DFT results

Within rev-vdW-DF2, Hg2I2ClF (Cm, No. 8) is found to have a density of 6.45 g/cm³. kesterite-type ZnCu2GeTe4 was studied in r2SCAN+rVV10, where its density equals 6.02 g/cm³, its energy above competing phases equals 9 meV/atom, its cohesive energy equals 3.21 eV/atom and its states at Fermi level equals 0.01 per eV per atom. As measured, ZnCu2GeTe4 (stannite, I-42m) has a density of 6.067 g/cm³ (300 K, X-ray). Within DFT (r2SCAN), sulvanite copper niobium sulfide (P-43m, No. 215) is found to have a density of 4.14 g/cm³ and a cohesive energy of 4.46 eV/atom. dicobalt phosphide (Fm-3m, No. 225) was studied in DFT (r2SCAN), where its density equals 7.43 g/cm³, its cohesive energy equals 4.73 eV/atom and its states at Fermi level equals 0.445 per eV per atom. As measured, Co2P (Pnma) has a density of 7.546 g/cm³ (x-ray). Within r2SCAN+rVV10, ScBiPbSe4 (P2/m, No. 10) is found to have a density of 6.34 g/cm³, an energy above competing phases of 52 meV/atom and a cohesive energy of 3.95 eV/atom. layered perovskite potassium tetrafluorozincate was studied in DFT (r2SCAN), where its density equals 3.41 g/cm³, its energy above competing phases equals -5 meV/atom and its cohesive energy equals 3.83 eV/atom. Within r2SCAN+rVV10, Cs2GeI3Cl (Imm2, No. 44) is found to have a density of 4.13 g/cm³, an energy above competing phases of 10 meV/atom and a cohesive energy of 2.94 eV/atom. LaBaTlBr6 (P-6, No. 174) was studied in r2SCAN+rVV10, where its density equals 5.68 g/cm³, its energy above competing phases equals -2 meV/atom and its cohesive energy equals 4.07 eV/atom. Na2HfSe3 (P-31m) was studied in r2SCAN+rVV10, where its density equals 5.43 g/cm³, its energy above competing phases equals 28 meV/atom and its cohesive energy equals 4.34 eV/atom. RbAsS2 (C2/c) was studied in r2SCAN+rVV10, where its density equals 3.06 g/cm³, its energy above competing phases equals 42 meV/atom and its cohesive energy equals 3.25 eV/atom. Within DFT (r2SCAN), TlMgCa (P-62m, No. 189) is found to have a density of 5.46 g/cm³, an energy above competing phases of 9 meV/atom, a cohesive energy of 2.33 eV/atom and a states at Fermi level of 0.54 per eV per atom. Within r2SCAN+rVV10, In2LaI5 (Amm2, No. 38) is found to have a density of 5.27 g/cm³, an energy above competing phases of 39 meV/atom and a cohesive energy of 3.21 eV/atom. Rh6CeSi4 (P-6m2, No. 187) was studied in DFT (r2SCAN), where its density equals 9.05 g/cm³, its energy above competing phases equals -43 meV/atom, its cohesive energy equals 6.06 eV/atom and its states at Fermi level equals 0.38 per eV per atom. Within DFT (r2SCAN), Ca6La6O24B7F3 (P-6, No. 174) is found to have a density of 4.56 g/cm³ and a cohesive energy of 6.64 eV/atom. PbMgGeO4 (Pnma) was studied in r2SCAN+rVV10, where its density equals 6.16 g/cm³, its energy above competing phases equals 55 meV/atom and its cohesive energy equals 4.96 eV/atom. LiAs3O4Cl2 (P1, No. 1) was studied in DFT (r2SCAN), where its density equals 3.66 g/cm³, its energy above competing phases equals 37 meV/atom and its cohesive energy equals 3.75 eV/atom.